DFT results

ZrNbSi₂ (Pmc2₁), Sc atom occupying a Zr lattice site, x_Sc = 25% / DFT (PBE) / lattice constant a 3.755 Å / b-axis lattice constant 5.187 Å / c-axis length 6.788 Å / ⟨d⟩ from the doped site to its 7 NNs 2.719 Å / relative change in mean atomic volume -0.239 %
CoNiTe₄ (P3̄m1) / MACE-MPA-0 (machine-learned potential) / lowest zone-centre optic mode frequency (negative when imaginary) 22.89 cm^-1
MnP-type NiSi (Pnma), (010) surface, 8.5 Å film / DFT (PBE) / vacuum work function 4.82 eV [lab value: NiSi (Pnma): work function 4.82 eV]
TaW₃S₇Se (P3m1), neutral S vacancy (site 5 of 7), 36 atoms/cell / PBE+D3(BJ) / density of states within about 0.4 eV of the Fermi energy 0.213 states/eV per atom